Calculated properties

PBEsol predicts that Zr₄RuCu (Cmmm, #65) has a Debye temperature ΘD from the average sound velocity of 330.8 K. HSE06 gives RaAuSeF (P4/nmm, #129) (-1.5% biaxial strain parallel to (110)) a volume of 23.3 Å³/atom. PBEsol+D3(BJ) predicts that Al3NP2 (Imm2) has a volume of 16.3 Å³/atom. r2SCAN predicts that Na₂TlInF₆ (R3, #146) (shear strain of +1.5% between the [0001] and [112̄0] directions) has a minimum optical phonon frequency ω_min at the Γ point (imaginary modes negative) of 51.57 cm-1, an average high-frequency dielectric constant of 2.358 and a n_avg (long-wavelength limit, mean over directions) of 1.536. HSE06 gives Ag₂Cu (P6₃/mmc, #194) an electronic density of states near the Fermi level (within about 0.2 eV) of 0.231 states/eV per atom. PBEsol predicts that Ca₄SbTe₂Cl (I4/mmm, #139) has a directionally averaged hole effective mass (harmonic mean) of 0.498 m₀, a Voigt–Reuss–Hill shear modulus of 23.00 GPa, a VRH-averaged elastic modulus E of 57.05 GPa, a second-order elastic constant C11 of 92.72 GPa, a second-order elastic constant C12 of 13.56 GPa and a second-order elastic constant C13 of 14.26 GPa. LDA predicts that NbNi₂ (Cmcm, #63) (remark: doubtful: it includes the strain energy of another functional's geometry) has a formation energy of -0.27 eV/atom. SOGGA predicts that NaCdP (F4̄3m, #216) has a compression modulus of 53 GPa.